DFT results

[rSCAN] B2NP (space group P3m1): harmonic mean of the directional hole effective masses = 0.313 m_e